DFT results

TlSnSe3 (space group P-1, triclinic)
functional: r2SCAN+rVV10
average Bader charge of Tl: 0.60 e
average Bader charge of Sn: 1.31 e
average Bader charge of Se: -0.64 e

Tl3Ce3VSe8 (space group R-3m, rhombohedral)
functional: r2SCAN+rVV10
E_form: -1.37 eV atom⁻¹

MnHf4N5 (space group I4/m, tetragonal)
functional: r2SCAN meta-GGA
bulk modulus B0: 260 GPa

Ni5AlP (space group P4/mmm, tetragonal)
functional: r2SCAN meta-GGA
reflectivity for light of wavelength 450 nm: 56 %
reflectivity for light of wavelength 550 nm: 60 %
reflectivity for light of wavelength 633 nm: 64 %
reflectivity for light of wavelength 650 nm: 66 %

Zr3N2S (space group P63/mmc, hexagonal)
functional: r2SCAN meta-GGA
remark: metallic, and in good metals electrons carry most of the heat
electronic part of the thermal conductivity at 300 K derived from the electrical resistivity via the W–F law: 15 W m-1 K-1
ratio of bulk to shear moduli (K/G): 1.63
longitudinal wave speed cL: 7.58 km s⁻¹
shear-wave speed cs: 4.41 km s⁻¹
average elastic wave velocity vm: 4.89 km s⁻¹
characteristic Debye temperature Θ: 606 K
κ_min: 1.6 W m-1 K-1

C14H17BF2N4 (space group P-1, triclinic)
functional: r2SCAN+rVV10
mean C Bader volume: 9.6 Å³
mean H Bader volume: 6.4 Å³
mean B Bader volume: 1.2 Å³
mean N Bader volume: 12.2 Å³
mean F Bader volume: 16.1 Å³

CuGa2O4 (space group P4122, tetragonal)
functional: r2SCAN meta-GGA
E_form: -1.67 eV atom⁻¹
experiment: CuGa2O4 (Fd-3m): formation enthalpy -1228 kJ/mol (298 K)

PrCdAsO (space group P4/nmm, tetragonal)
functional: r2SCAN meta-GGA
electron mass m* in the basal (ab) plane: 0.47 mₑ
electron effective mass along the c axis: 0.46 mₑ

Eu2AgSi3 (space group Fddd, orthorhombic)
functional: r2SCAN meta-GGA
real dielectric function ε1(633 nm): 11
absorptive part ε2 of the complex permittivity for 633 nm light: 12

SrCaLaSbO6 (space group P-1)
functional: r2SCAN meta-GGA
first-neighbor distance r(Sb–O): 1.98 Å
first-neighbor distance r(Ca–O): 2.34 Å
first-neighbor distance r(La–O): 2.34 Å
first-neighbor distance r(Sr–O): 2.49 Å

K2PbThTe4 (space group P2/m, monoclinic)
functional: r2SCAN+rVV10
E_form: -1.22 eV atom⁻¹

LiH3F4 (space group R-3c)
functional: r2SCAN shifted to the HSE06 gap
photon energy at which the direct absorption coefficient reaches 1 μm⁻¹: 10.70 eV
calculated onset–gap separation (E_onset − E_gap): 0.36 eV
photon energy at which the direct absorption coefficient reaches 10 μm⁻¹: 11.22 eV
optical absorption coefficient for vertical transitions at a wavelength of 589 nm: 0.00 per μm
ideal solar cell efficiency for a 0.5 μm thick absorber with direct absorption only: 0.0 %